{"formula": "BaLa2Ir", "sg": "R-3m", "case": "-1% biaxial strain in the (0001) plane", "xc": "TM", "density of states within about 0.2 eV of the Fermi level [states/eV per atom]": 0.959, "mean Fermi velocity [10⁵ m/s]": 2.888, "energy relative to the unstrained cell [meV/atom]": 1.598, "mean in-plane stress, positive in tension [GPa]": -0.604}
{"formula": "C18H12Br4", "sg": "#2", "case": "at 6 GPa", "xc": "r2SCAN+D3(BJ)", "lattice constant a [Å]": 6.271, "lattice constant b [Å]": 6.821, "lattice constant c [Å]": 8.509, "density [g/cm³]": 2.730, "mean distance to the nearest neighbour [Å]": 1.228, "shortest distance from C to its first shell of neighbours [Å]": 1.075}
{"formula": "CaMgMo2N6", "sg": "#1", "case": "+1% biaxial strain in the (010) plane", "xc": "DFT (PBEsol)", "remark": "doubtful: it relaxed to a cell whose proportions differ from the given one's by over 8%", "hole mass (harmonic mean over directions) [m_e]": 0.969, "energy relative to the unstrained cell [meV/atom]": 1.277, "mean in-plane stress, positive in tension [GPa]": 1.644}
{"formula": "NbWSi2C4", "sg": "#156", "xc": "WC", "remark": "doubtful: it includes the strain energy of another functional's geometry", "formation energy [eV per atom]": 0.12}
{"formula": "HfZr", "sg": "P-6m2", "case": "+3% biaxial strain in the (0001) plane", "xc": "DFT (r2SCAN)", "density of states within about 0.2 eV of the Fermi level [states/eV per atom]": 0.756, "mean Fermi velocity [10⁵ m/s]": 3.965, "energy relative to the unstrained cell [meV/atom]": 24.44, "mean in-plane stress, positive in tension [GPa]": 5.554}
{"formula": "V6Ga2C", "sg": "P4/mmm", "xc": "PET-OMat-S (machine-learned potential)", "volume [Å³ per atom]": 12.9}
{"formula": "Sr2MnZnO2SeS", "sg": "P3m1", "xc": "SOGGA", "net magnetic moment [μB per atom]": 0.62}
{"formula": "Ga2Te5", "sg": "#36", "xc": "rev-vdW-DF2", "volume [Å³ per atom]": 32.1}
{"formula": "Sc2MnZrO6", "sg": "#146", "case": "on the lattice of Sc2MnTiO6", "xc": "BEEF-vdW", "largest spin moment on one atom [μB]": 4.416}
{"formula": "YClAt2", "sg": "#160", "case": "on the lattice of LaClAt2", "xc": "r2SCAN+D3(BJ)", "remark": "doubtful", "mean electron effective mass [electron masses]": 0.83}
{"formula": "Ni3AgCu2", "sg": "P3m1", "xc": "MACE-MPA-0 (machine-learned potential)", "lowest optical phonon at the zone centre (negative if imaginary) [cm⁻¹]": 56.82}
{"formula": "fluorite-type SnO2", "xc": "DFT (PBEsol)", "density of states within about 0.2 eV of the Fermi level [states/eV per atom]": 0.183, "mean Fermi velocity [10⁵ m/s]": 1.534}
{"formula": "La4As2SbBi", "sg": "P2/m", "case": "+1.2% uniaxial strain along [100]", "xc": "DFT (PBEsol)", "density of states within about 0.2 eV of the Fermi level [states/eV per atom]": 0.157, "energy relative to the unstrained cell [meV/atom]": 0.905, "uniaxial stress, positive in tension [GPa]": 0.805}
{"formula": "Mo2AsP", "sg": "#25", "xc": "DFT (r2SCAN)", "lattice constant a [Å]": 3.248, "lattice constant b [Å]": 3.293, "lattice constant c [Å]": 17.18, "density [g/cm³]": 8.075, "mean distance to the nearest neighbour [Å]": 2.490}
{"formula": "IrSeBr", "sg": "Pmmn", "case": "at 2 GPa", "xc": "MACE-MPA-0+D3(BJ) (machine-learned potential)", "volume [Å³ per atom]": 22.0}
{"formula": "Cr4Mo3", "sg": "#12", "case": "+0.75% biaxial strain in the (001) plane", "xc": "DFT (r2SCAN)", "density of states within about 0.2 eV of the Fermi level [states/eV per atom]": 0.683, "energy relative to the unstrained cell [meV/atom]": 2.166, "mean in-plane stress, positive in tension [GPa]": 3.520}
{"formula": "CoNi5Si3", "sg": "#119", "xc": "DFT (PBEsol)", "formation energy [eV per atom]": -0.43}
{"formula": "Ir2CoPt", "sg": "P4mm", "case": "spins parallel", "xc": "WC", "calculated band gap [eV]": 0.00}
{"formula": "Sr3Cu2Zn2Sb4", "sg": "#164", "xc": "SOGGA", "lowest optical phonon at the zone centre (negative if imaginary) [cm⁻¹]": 19.73}
{"formula": "H3PS4", "sg": "#8", "xc": "r2SCAN+D3(BJ)", "mean electron effective mass [electron masses]": 1.30}
{"formula": "UMo2", "sg": "#63", "xc": "DFT (LDA)", "density of states within about 0.4 eV of the Fermi level [states/eV per atom]": 1.839}
{"formula": "BiCsSe2", "sg": "#166", "xc": "DFT (PBEsol)", "formation energy [eV per atom]": -0.79}
{"formula": "IrAuS4", "sg": "#10", "xc": "hybrid DFT (HSE06)", "mean electron effective mass [electron masses]": 0.47}
{"formula": "CsH", "sg": "#221", "experimental value": "CsH (Fm-3m): band gap = 4.4 eV (at zero pressure)", "xc": "DFT (LDA)", "calculated smallest direct gap [eV]": 2.418}